Simulation summary

Q: What does r2SCAN give for KNaSe (F-43m) (remark: doubtful: it includes the strain energy of another functional's geometry)?
A: The ΔE_mix vs. Fm3̄m Na₂Se and Fm3̄m K₂Se is 62.54 meV/atom.